The band of the bend of OH bonded to Si (mixed with the motion of the slab's own bonds; the 3rd highest in wavenumber of 3 such; one mode per cell) at the reacting site after the step O-H* + O-MoCl4* → (O)2MoCl3* + HCl (earlier: MoCl5 binds at O-H and loses Cl as HCl) on amorphous SiO2 slab bearing 4.1 OH per square nanometer of surface (supercell cross-section 1.5 nm²) was studied in rev-vdW-DF2 (remark: such values missed their lab check in r2SCAN+rVV10; one small patch, and a learned potential made the glass; another conformer than in r2SCAN+rVV10; the product may have lower forms), where its harmonic normal-mode frequency equals 869 1/cm.